ordered Sn$_{0.25}$Si$_{0.75}$ [R3m] (-1.6% biaxial strain in the (0001) plane) was studied in B1WC, where its theoretical energy gap equals 0.63 eV.
Within DFT-HSE06, TiNbIn$_{2}$ [P4/mmm] is found to have a theoretical energy gap of 0.00 eV.
HfZrV2Ge2 [I4mm] (on the lattice of HfZrNb2Ge2) was studied in HISS, where its theoretical energy gap equals 0.00 eV.
BaLaNO [R3m] was studied in DFT-PBEsol (remark: doubtful: the cell's symmetry or starting geometry may have kept it from a lower structure), where its theoretical energy gap equals 0.86 eV.
Within DD-RSH-CAM, LuCuS2 [P3m1] is found to have a theoretical energy gap of 3.02 eV.
Within GW (G0W0 from HSE06), tetragonal BaO2 [I4/mmm] (-1.5% biaxial strain in the (110) plane) is found to have a theoretical energy gap of 4.39 eV.
Within DFT (LDA), SBr [Aea2] (at 4 GPa) (remark: doubtful: it relaxed to a cell whose proportions differ from the given one's by over 8%) is found to have a theoretical energy gap of 0.89 eV.
Ca$_{3}$AuAl$_{3}$Ge$_{2}$ [P-62m] was studied in HISS+SOC, where its theoretical energy gap equals 0.00 eV.